Calculated properties

| formula | system | theory | remark | result |
|---|---|---|---|---|
| the gas-phase ligand exchange Rh(hfac)(CO)2 + AlCl3 → RhCl(CO)2 + Al(hfac)Cl2 | hfac: hexafluoroacetylacetonate | ωB97M-V//ωB97X-D3(BJ) | not checked against measurements | enthalpy of the singlet transition state for step 2 of 2 relative to the separated reactants at 298 K -91.0 kJ mol⁻¹ |
| gas-phase oxygen transfer Ru(cymene) + N2O → RuO(cymene) + N2 | cymene: p-cymene | ωB97M-V//ωB97X-D3(BJ) (ωB97X-V for some structures) | this method missed its lab check on activation energies; a far lower saddle may exist | H(TS) − H(separated reactants) at 298 K for triplet step 1 of 2 -16.4 kJ mol⁻¹ |
| the gas-phase oxidative addition RuCl4 + N2H4 → Ru(NH2)2Cl4 | - | CCSD(T)//ωB97X-D3(BJ) | the same calculation in ωB97M-V missed its lab check on activation energies; a ground state's spin is unsure; spin-contaminated; its basis overbinds saddles with such heavy atoms, so the barrier is probably too low | H(TS) − H(separated reactants) at 298 K for triplet step 2 of 2 14.2 kJ mol⁻¹ |
| Pt(CH2CHCH2)(N(CH3)2) + SiH3CH2CHCH2 product channel of the gas-phase Pt(CH2CHCH2)2 + SiH3N(CH3)2 reaction | - | PW6B95-D3(BJ)//ωB97X-D3(BJ) | not checked against measurements | enthalpy of the singlet transition state for step 1 of 2 relative to the separated reactants at 298 K 92.5 kJ mol⁻¹ |
| the gas-phase ligand exchange ZrF4 + BCl3 → ZrClF3 + BCl2F | - | CCSD(T)//ωB97X-D3(BJ) | not checked against measurements; its basis overbinds saddles with such heavy atoms, so the barrier is probably too low | enthalpy of the singlet transition state for step 1 of 2 relative to the separated reactants at 298 K -11.3 kJ mol⁻¹ |
| the gas-phase ligand exchange RhF6 + SiCl4 → RhClF5 + SiCl3F | - | r²SCAN-D4//ωB97X-D3(BJ) | not checked against measurements | H(TS) − H(separated reactants) at 298 K, quartet path, step 1 of 2 22.3 kJ mol⁻¹ |
| reaction of gaseous Ru(CH2CHCH2)2(cod) with Al(CH3)3 to give Ru(CH2CHCH2)(CH3)(cod) and Al(CH2CHCH2)(CH3)2 | cod: 1,5-cyclooctadiene | ωB97M-V//ωB97X-D3(BJ) | not checked against measurements; part of the path wasn't followed, so the barrier may be higher | enthalpy of the singlet transition state for step 1 of 2 relative to the separated reactants at 298 K 97.8 kJ mol⁻¹ |
| gas-phase ligand exchange between RhCl3 and Al(N(CH3)2)3 to form Rh(N(CH3)2)Cl2 and Al(N(CH3)2)2Cl | - | PW6B95-D3(BJ)//ωB97X-D3(BJ) | not checked against measurements; a ground state's spin is unsure; spin-contaminated | enthalpy of the singlet transition state for step 2 of 2 relative to the separated reactants at 298 K -151.9 kJ mol⁻¹ |
| the gas-phase ligand exchange WOCl4 + Ga(CH3)3 → WO(CH3)Cl3 + Ga(CH3)2Cl | - | PW6B95-D3(BJ)//ωB97X-D3(BJ) | not checked against measurements; one step's saddle wasn't found in DFT | enthalpy of the singlet transition state for step 2 of 2 relative to the separated reactants at 298 K -5.0 kJ mol⁻¹ |
| the gas-phase ligand exchange HfI4 + BCl3 → HfClI3 + BCl2I | - | PBE0-D3(BJ)//ωB97X-D3(BJ) | not checked against measurements | enthalpy of the singlet transition state for step 2 of 2 relative to the separated reactants at 298 K 21.2 kJ mol⁻¹ |
| vapor-phase ligand metathesis of W(CH3)F5 with Al(CH3)3 giving W(CH3)2F4 and Al(CH3)2F | - | ωB97M-V//ωB97X-D3(BJ) (ωB97X-V for some structures) | not checked against measurements | enthalpy of the singlet transition state for step 2 of 2 relative to the separated reactants at 298 K -89.8 kJ mol⁻¹ |
| vapor-phase ligand metathesis of Rh(CH3)F5 with Al(CH3)3 giving Rh(CH3)2F4 and Al(CH3)2F | - | PBE0-D3(BJ)//ωB97X-D3(BJ) | not checked against measurements; a species has a lower, rearranged form; a far lower saddle may exist; a species is a high-lying quartet, not what would really form | H(TS) − H(separated reactants) at 298 K, quartet path, step 2 of 2 -361.4 kJ mol⁻¹ |
| gas-phase reaction Hf(CH3)2Cp2 + Si(CH3)(OSiH3)3 → Hf(CH3)3Cp + Si(OSiH3)3(cyclo[CHCHCHCHCH]) | second reactant: a molecular model of a methyl; surface modeled: a low-k organosilicate | ωB97M-V//ωB97X-D3(BJ) | not checked against measurements; DFT didn't confirm the whole path; part of the path wasn't followed, so the barrier may be higher | enthalpy change from the separated reactants to the singlet activated complex at 298 K 253.3 kJ mol⁻¹ |
| reaction of Ta(OH)2Br3 with H2O to form Ta(OH)3Br2 and HBr in the gas phase | - | PW6B95-D3(BJ)//ωB97X-D3(BJ) | the same calculation in ωB97M-V missed its lab check on activation energies; a lower saddle may exist | enthalpy of the singlet transition state for step 1 of 2 relative to the separated reactants at 298 K -1.6 kJ mol⁻¹ |
| the gas-phase ligand exchange MoCp2Cl2 + SiH3N(CH3)2 → Mo(N(CH3)2)Cp2Cl + SiH3Cl | - | PBE0-D3(BJ)//ωB97X-D3(BJ) | not checked against measurements; part of the path wasn't followed, so the barrier may be higher | enthalpy of the singlet transition state for step 2 of 2 relative to the separated reactants at 298 K 104.0 kJ mol⁻¹ |
| gas-phase oxygen atom transfer reaction Ir(CH2CHCH2)(CO)2 + N2O → IrO(CH2CHCH2)(CO)2 + N2 | - | PW6B95-D3(BJ)//ωB97X-D3(BJ) | the same calculation in ωB97M-V missed its lab check on activation energies; a far lower saddle may exist | enthalpy of the singlet transition state for step 1 of 2 relative to the separated reactants at 298 K 180.3 kJ mol⁻¹ |
| vapor-phase ligand metathesis of NbI5 with Al(C2H5)3 giving Nb(C2H5)I4 and Al(C2H5)2I | - | PBE0-D3(BJ)//ωB97X-D3(BJ) | not checked against measurements; one step's saddle wasn't found in DFT | enthalpy of the singlet transition state for step 1 of 2 relative to the separated reactants at 298 K -30.1 kJ mol⁻¹ |
| vapor-phase ligand metathesis of Rh(CH2CHCH2)3 with TiCl4 giving Rh(CH2CHCH2)2Cl and Ti(CH2CHCH2)Cl3 | - | PBE0-D3(BJ)//ωB97X-D3(BJ) | not checked against measurements; part of the path wasn't followed, so the barrier may be higher; a lower saddle may exist | enthalpy of the singlet transition state for step 2 of 2 relative to the separated reactants at 298 K 51.2 kJ mol⁻¹ |
| CuI + SiCl2 → Cu(SiCl2I) (insertion, gas phase) | - | PBE0-D3(BJ)//ωB97X-D3(BJ) | the same calculation in ωB97M-V missed its lab check on activation energies | enthalpy of the singlet transition state for step 2 of 2 relative to the separated reactants at 298 K -116.9 kJ mol⁻¹ |
| metathesis reaction Hf(CH3O)4(g) + SiH3N(CH3)2(g) → Hf(N(CH3)2)(CH3O)3(g) + SiH3OCH3(g) | - | PBE0-D3(BJ)//ωB97X-D3(BJ) | not checked against measurements; the saddle lies below the separated products; part of the path wasn't followed, so the barrier may be higher | enthalpy change from the separated reactants to the singlet activated complex at 298 K 23.2 kJ mol⁻¹ |
| ligand exchange Pt(acac)2 + BCl3 → Pt(acac)Cl + BCl2OC(CH3)(CHC(CH3)(O)) in the gas phase | acac: acetylacetonate | PW6B95-D3(BJ)//ωB97X-D3(BJ) | not checked against measurements | enthalpy of the singlet transition state for step 2 of 2 relative to the separated reactants at 298 K -7.5 kJ mol⁻¹ |
| Ni(CH2CHCH2)(N(CH3)2) + SiH3CH2CHCH2 product channel of the gas-phase Ni(CH2CHCH2)2 + SiH3N(CH3)2 reaction | - | ωB97M-V//ωB97X-D3(BJ) | not checked against measurements | enthalpy of the singlet transition state for step 1 of 2 relative to the separated reactants at 298 K 116.8 kJ mol⁻¹ |
| the gas-phase ligand exchange Ru(CH2CHCH2)2(cod) + SiH3N(CH3)2 → Ru(CH2CHCH2)(N(CH3)2)(cod) + SiH3CH2CHCH2 | cod: 1,5-cyclooctadiene | PBE0-D3(BJ)//ωB97X-D3(BJ) | not checked against measurements; part of the path wasn't followed, so the barrier may be higher | enthalpy change from the separated reactants to the singlet activated complex at 298 K 179.0 kJ mol⁻¹ |
| vapor-phase ligand metathesis of Ta(CH3O)5 with SiH2Cl2 giving Ta(CH3O)4Cl and SiH2ClOCH3 | - | PBE0-D3(BJ)//ωB97X-D3(BJ) | not checked against measurements | enthalpy of the singlet transition state for step 2 of 2 relative to the separated reactants at 298 K -35.2 kJ mol⁻¹ |